anosovite-type Ta3N5; r2SCAN + spin-orbit coupling; conductivity-to-relaxation-time ratio (undoped, a direction, 900 K) 0.00074 ×10¹⁸ per Ω m s; relaxation-time-normalized electrical conductivity of the undoped crystal parallel to the b axis at 900 K 0.00015 ×10¹⁸ per Ω m s; undoped electrical conductivity over relaxation time along the c axis at 900 K 0.00039 ×10¹⁸ per Ω m s
Sr2AlO3F (space group P4/nmm), at 600 K; r²SCAN; κ_ph ∥ a 4.5 W m⁻¹ K⁻¹; b-axis lattice thermal conductivity 4.5 W m⁻¹ K⁻¹; c-axis phonon thermal conductivity k_ph 1.6 W m⁻¹ K⁻¹
Mg2(SO3)(SO4) (space group P-1); r²SCAN; gravimetric heat capacity at constant volume (298 K) 0.806 J/g·K
orthorhombic Ba2IrO5 (space group Pnma), at 600 K; r²SCAN; upper cut-off frequency enclosing 50% of the integrated spectral thermal conductivity κ(ω) for 100 nm grains 47 1/cm; upper cut-off frequency enclosing 90% of the integrated spectral thermal conductivity κ(ω) for 100 nm grains 241 1/cm